First-principles data

| Crystal | Symmetry | Theory | Result |
|---|---|---|---|
| triclinic RuC₄O₄F₆ | P1̄ | r²SCAN+rVV10 | field gradient Vzz (Ru) 15.5 ×10²¹ V/m²; field gradient's asymmetry (Ru) 0.33; quadrupole coupling size (Ru) 172 MHz; highest NQR line (Ru) 50.7 MHz |
| BaCu2P2 | I4/mmm | r²SCAN | nearest neighbours (P–P) 2.44 Å; nearest neighbours (Cu–P) 2.47 Å; nearest neighbours (Ba–Cu) 3.24 Å |